Computed values

SevenNet-l3i5 (machine-learned potential) gives $\mathrm{Ni_{Al}}$ (site 1 of 5) in Sr$_2$AuAl$_7$ (space group P4mm) (substituted fraction x = 1/28) a substitution energy of -0.15 eV. DFT-PBEsol predicts that Cl substituting for O (next to 2 Cd, 2 Mg and 2 Zn) in MgCdZn2O4 (space group Cmmm) (1 in 16) has a substitution energy of 3.30 eV. PET-OMat-S (machine-learned potential) gives Co substituting for Ru in MgRuFeP2 (space group I-4m2) (1 in 5) a substitution energy of -0.01 eV. rev-vdW-DF2 predicts that $\mathrm{Si_{As}}$ in Bi$_4$As$_2$Se$_3$ (space group P-3m1) (substituted fraction x = 1/8) (remark: doubtful) has a substitution energy of 1.25 eV. DFT (LDA) predicts that a Te_S center (site 2 of 3) in orthorhombic copper zinc germanium sulfide (on 1 of 16 sublattice sites) (remark: doubtful: it includes the strain energy of another functional's geometry) has a substitution energy of 1.38 eV. DFT-r2SCAN gives $\mathrm{Al_{Zn}}$ in Ba$_4$AgZn (space group P4/mmm) (substituted fraction x = 1/4) a substitution energy of 0.05 eV. DFT-PBEsol predicts that $\mathrm{Re_{Ti}}$ in CaTi$_2$O$_4$ (space group Cmcm) (substituted fraction x = 1/12) has a substitution energy of 5.33 eV. PET-OMAD-S (machine-learned potential) gives $\mathrm{Cd_{Sn}}$ in Ti$_6$PtSn$_2$ (space group P-62m) (substituted fraction x = 1/6) a substitution energy of 1.45 eV. BEEF-vdW gives $\mathrm{Pb_{Ni}}$ in γ′-Ni$_3$Al (space group Pm-3m) (substituted fraction x = 1/24) (remark: doubtful) a substitution energy of 2.00 eV. optB86b-vdW gives $\mathrm{Se_{Zn}}$ in Zn$_2$SiO$_4$ (space group I-42d) (substituted fraction x = 1/12) (remark: doubtful: it includes the strain energy of another functional's geometry) a substitution energy of 4.81 eV. SG4 gives $\mathrm{Sn_{Si}}$ in cubic perovskite SrSiO$_3$ (substituted fraction x = 1/8) a substitution energy of 3.32 eV. BLYP gives Ir substituting for Al in FeAl (space group Pm-3m) (1 in 16) (remark: doubtful: it includes the strain energy of another functional's geometry) a substitution energy of 0.58 eV. DFT-r2SCAN predicts that $\mathrm{Te_{Cd}}$ in rock-salt CdO (substituted fraction x = 1/16) has a substitution energy of 2.93 eV. MACE-MPA-0 (machine-learned potential) gives $\mathrm{Mg_{Ca}}$ in BaCaAg$_2$Zn$_2$ (space group C2/m) (substituted fraction x = 1/4) a substitution energy of 0.53 eV. MS0 gives As substituting for S (site 1 of 4) in ZrTaMo2S8 (space group P-6m2) (1 in 32) (remark: doubtful: it includes the strain energy of another functional's geometry) a substitution energy of 2.51 eV. PET-OMat-S (machine-learned potential) predicts that $\mathrm{Li_{Ag}}$ (site 1 of 3) in Sr$_2$Ag$_4$SnGe$_3$ (space group C222) (substituted fraction x = 1/12) has a substitution energy of -0.32 eV. TM gives $\mathrm{Cd_{Mg}}$ in SrMgAl$_4$ (space group P-3m1) (substituted fraction x = 1/9) (remark: doubtful: it includes the strain energy of another functional's geometry) a substitution energy of 0.40 eV. DFT (LDA) predicts that Se substituting for N in Ti3InN (space group R-3m) (1 in 7) (remark: doubtful: it includes the strain energy of another functional's geometry) has a substitution energy of 4.38 eV. DFT-HSE06 gives Zn substituting for Zr in Co2ZrSi2 (space group I4/mmm) (1 in 5) a substitution energy of 3.89 eV. DFT-HSE06 gives $\mathrm{W_{Nb}}$ in NbGaF$_6$ (space group P312) (substituted fraction x = 1/6) (remark: doubtful: it includes the strain energy of another functional's geometry) a substitution energy of 4.29 eV. DFT-r2SCAN gives $\mathrm{Se_{P}}$ in BaScP$_2$O$_8$ (space group P-3m1) (substituted fraction x = 1/6) (remark: doubtful) a substitution energy of 4.79 eV. DFT-r2SCAN gives Ti substituting for Bi in BiCrS3 (space group P-1) (1 in 6) (remark: doubtful: it includes the strain energy of another functional's geometry) a substitution energy of -2.37 eV. rVV10 predicts that $\mathrm{As_{Te}}$ (site 2 of 5) in Sb$_4$STe$_5$ (space group Pm) (substituted fraction x = 1/20) (remark: doubtful) has a substitution energy of 0.63 eV. DFT (LDA) predicts that $\mathrm{Sb_{Se}}$ in LiH$_2$SeI (space group Pmma) (substituted fraction x = 1/8) (remark: doubtful: it includes the strain energy of another functional's geometry) has a substitution energy of 2.09 eV.